{"compound": "(CH₃)₃CNH₂(a) → CH₃C(CH₂)(CH₃)NH₂(a) + H(a) on the Mo(110) surface with a preadsorbed iodine density of 5.3 atoms/nm²", "system": "1.12 nm² surface supercell", "method": "harmonic transition-state theory on rev-vdW-DF2", "remark": "this method missed its lab check on clean surfaces' barriers; any barrier to entering the layer is left out; may be too fast, as any rise to the separated fragments isn't counted", "log10(reaction probability per collision from the gas) at 300 °C, site blocking by the layer ignored": -6.6}
{"compound": "clean GaN(101̄0)", "system": "ordered monolayer of the sulfonic acid C6H6O3S (R-SO3H → RSO3* + H*, R = phenyl, H* on a surface anion), areal density 4.06 nm⁻², 2-molecule supercell", "method": "r2SCAN+rVV10 on rev-vdW-DF2 geometries", "remark": "not checked against measurements", "reaction energy per molecule relative to the uncoated surface and gas-phase molecules (negative = favorable) [eV]": -3.99}